Calculated properties

formula & system & functional & remark & average Al–Al bond length [Å] & mean d(Al-N) [Å] & mean d(Al-Ta) [Å] & mean d(N-Ta) [Å] & average Ta–Ta bond length [Å] \\
\hline
amorphous Ta39Al14N47 & without spin, neighbours within 0.45 Å of the summed covalent radii & r2SCAN & a learned potential made the glass & 2.68 & 1.92 & 3.00 & 2.18 & 3.15 \\